Calculated properties

- barium tetrafluorobromate (BaBr2F8) (I-4): DFT-r2SCAN maximum polar LO phonon wavenumber 576 1/cm
- Li3AlGeO5 (Pna21): DFT-r2SCAN maximum polar LO phonon wavenumber 914 1/cm
- platinum dioxide (PtO2) (P6_3mc): r2SCAN and r2SCAN+rVV10 maximum polar LO phonon wavenumber 651 1/cm
- CH3LaO7S (P43): r2SCAN and r2SCAN+rVV10 maximum polar LO phonon wavenumber 3663 1/cm
- lithium tetrachloroaluminate (LiAlCl4) (P2_1/c): DFT-r2SCAN maximum polar LO phonon wavenumber 554 1/cm
- Sr5CaO6 (C2/m): DFT-r2SCAN maximum polar LO phonon wavenumber 488 1/cm
- Mg31NiO32 (Pm-3m): r2SCAN+U and HSE06 maximum polar LO phonon wavenumber 718 1/cm
- Ag3TaSe2S2 (Cmm2): r2SCAN and r2SCAN+rVV10 maximum polar LO phonon wavenumber 391 1/cm